Calculated properties

DFT-HSE06 predicts that Al on Hf's site next to Mg on Hf's site in HfO2 (space group Pca21) (remark: the host may rearrange around Al_Hf–Mg_Hf(-1)) has a metastable (-1/-2) defect level above the top of the valence band of 2.03 eV and a metastable (-1/-2) defect level below the bottom of the conduction band of 4.05 eV.